Computed values

When Sn₂As₂Te₅ (P-3m1) (+1% biaxial strain in the (0001) plane) is calculated with r2SCAN+rVV10 (remark: without LO-TO splitting), the highest zone-center phonon frequency is 176 cm⁻¹.
When Mg₃BeSe₂Te₂ (Pmm2) is calculated with DFT (PBEsol) (remark: without LO-TO splitting), the highest zone-center phonon frequency is 453 cm⁻¹.
When HgCs₂GeSe₄ (I-42m) (-3.6% uniaxial strain along [110]) is calculated with DFT (PBEsol) (remark: without LO-TO splitting), the highest zone-center phonon frequency is 264 cm⁻¹.
We ran PET-OMat-S (machine-learned potential) on Al₂PtRhTi₂ (P-6m2) (remark: without LO-TO splitting) and found that its highest zone-center phonon frequency is 328 cm⁻¹.
When RbLiCd3O4 (Cm) is calculated with SevenNet-l3i5+D3(BJ) (machine-learned potential) (remark: without LO-TO splitting), the highest zone-center phonon frequency is 497 cm⁻¹.
We ran r2SCAN meta-GGA on ordered Zn₀.₅Hg₀.₅SnO₃ (R3) (on the lattice of ZnHgPb2O6) (remark: without LO-TO splitting) and found that its highest zone-center phonon frequency is 591 cm⁻¹.
When WRu2Zn (Fm-3m) (at 10 GPa) is calculated with DFT-LDA (remark: without LO-TO splitting), the highest zone-center phonon frequency is 263 cm⁻¹.
We ran PET-OMat-S (machine-learned potential) on AlGa₃P₃N (Pmm2) (remark: without LO-TO splitting) and found that its highest zone-center phonon frequency is 493 cm⁻¹.
When NbO (P-6m2) is calculated with MACE-MPA-0 (machine-learned potential) (remark: without LO-TO splitting), the highest zone-center phonon frequency is 267 cm⁻¹.
We ran DFT (PBEsol) on Ba2BiTaO6 (C2/m) (+1% biaxial strain in the (100) plane) (remark: without LO-TO splitting) and found that its highest zone-center phonon frequency is 747 cm⁻¹.
We ran r2SCAN meta-GGA on ferroelectric lithium tantalate (R3c) (at 10 GPa) (remark: without LO-TO splitting) and found that its highest zone-center phonon frequency is 946 cm⁻¹.
We ran PET-MAD-S 1.6 (machine-learned potential) on Tl3BiSe4 (I4/mmm) (remark: without LO-TO splitting) and found that its highest zone-center phonon frequency is 134 cm⁻¹.